DFT results

Calculations on Ca2SnGeSe4 [P2/m] (-0.75% biaxial strain in the (001) plane) with HSE06 yield a lowest zone-centre optic mode frequency (negative when imaginary) of -44.14 cm^-1.

Calculations on SnB2ZrS3O3 [P1] (on the lattice of PbB2ZrS3O3) with r2SCAN yield a static dielectric constant ε_0 of 14.0.